Computed values

formula, symmetry, case, method, result
wurtzite aluminium nitride, P6_3mc, "As on the N site (As_N), charge +3, spin 1/2, about C1 symmetry, nucleus: Al with 3 N at 1.82 to 1.85 Å and 1 As at 2.51 Å, 2.51 Å from the atom with the most spin", r2SCAN on HSE06 geometries, quadrupole coupling eQVzz/h of ²⁷Al 20.3 MHz; net spin on the atom (in its Voronoi cell) 0.051 electrons
α-Al2O3, R-3c, "As on Al's site, charge -1, spin 1/2, about C3 symmetry, nucleus: Al with 6 O at 1.87 to 1.98 Å, 3.19 Å from the atom with the most spin", HSE06, quadrupole coupling eQVzz/h of ²⁷Al 2.32 MHz; field-gradient asymmetry η 0.00; net spin on the atom (in its Voronoi cell) 0.010 electrons; net s spin on the atom (in its PAW sphere) -0.001 electrons; net p spin on the atom (in its PAW sphere) -0.001 electrons; net d spin on the atom (in its PAW sphere) 0.001 electrons